DFT results

[r²SCAN] Sn2AsSe (R-3m, #166) (remark: without LO-TO splitting): highest-frequency Γ mode without LO–TO splitting = 148 cm⁻¹
[GGA-PBEsol] Ni2YLa2 (Cmmm, #65): frequency of the lowest Γ-point optical mode (negative values denote imaginary frequencies) = 68.62 cm⁻¹, electron-phonon coupling strength λ = 0.428, average distance an electron travels between collisions at 300 K = 3.888 nm
[HSE] Al2Rh3Mo (P4/mmm, #123): elastic constant C33 = 399.4 GPa, elastic constant C44 = 163.1 GPa, Poisson's ratio ν_H in the Hill approximation = 0.254, polycrystalline P-wave velocity = 6.848 km s⁻¹, polycrystalline transverse sound velocity = 3.933 km s⁻¹, θ_D^el = 546.9 K
[r²SCAN] inverse perovskite InSc3N, uniaxial ε_[110] = -3.6%, ε_⊥ = 0: frequency of the lowest Γ-point optical mode (negative values denote imaginary frequencies) = 155.1 cm⁻¹